Crystal	Symmetry	Theory	Remark	Bulk modulus [GPa]
tetragonal IrLaCa2Sr	P4/mmm	PBEsol	-	37
rhombohedral ordered Mg0.2Zn0.8S0.2Se0.8	R3m	PET-OMat-S (machine-learned potential)	-	55
monoclinic lanthanum borate	-	PBEsol	-	110
tetragonal Al2AuTi3	P4/mmm	HSE06	-	131
ε-dititanium nitride	P42/mnm	PBEsol	-	218
half-Heusler BiPdLa	-	PBEsol	-	81
monoclinic ordered Mg0.25Cd0.75Se	Cm	PBEsol	-	51
monoclinic In2CdSiAsP3	Cm	PBEsol	-	70
PtBiTe	Pmn21	PBEsol	-	97
tetragonal Ag3BaGe	I4mm	HISS	-	53
tetragonal CuAu2Fe	P4/mmm	PET-OMat-S (machine-learned potential)	-	134
monoclinic ZnSn2PbSe3S	Cm	PBEsol	-	30
monoclinic Zn2CaSr2P4	C2/m	PBEsol	-	61
cubic V3P	Pm-3n	HSE06	-	238
Ca2La4Mn2ON	I4/mmm	PET-OMat-S (machine-learned potential)	-	53
trigonal calcium perrhenate	P-3m1	LDA+U	doubtful: it relaxed to a cell whose proportions differ from the given one's by over 8%	45